DFT results

| Compound | Space group | Theory | Result |
|---|---|---|---|
| Al3RuSc3Si2 | #189 | r2SCAN meta-GGA | Si 3p PDOS per atom integrated over occupied states 3.2; Si 3p-band center vs. E_F (occupied states) -3.10 eV |
| Bi4SbS7 | Cm | r²SCAN+rVV10 | Bi 6s PDOS per atom integrated over occupied states 2.0; Bi 6s-band center vs. E_F (occupied states) -11.57 eV; Bi 6p PDOS per atom integrated over occupied states 2.2; Sb 5s PDOS per atom integrated over occupied states 1.9; Sb 5s-band center vs. E_F (occupied states) -9.21 eV; Sb 5p PDOS per atom integrated over occupied states 2.4 |
| MgRh4 | I4/m | r2SCAN meta-GGA | Rh 4d PDOS per atom integrated over occupied states 8.3; Rh 4d-band center vs. E_F (occupied states) -2.76 eV |
| La3Ga4Cl | I4/mcm | r2SCAN meta-GGA | La 5d PDOS per atom integrated over occupied states 2.0; La 5d-band center vs. E_F (occupied states) -2.45 eV; La 4f PDOS per atom integrated over occupied states 0.2; La 4f-band center vs. E_F (occupied states) -1.73 eV; Ga 4s PDOS per atom integrated over occupied states 1.1; Ga 4s-band center vs. E_F (occupied states) -6.20 eV |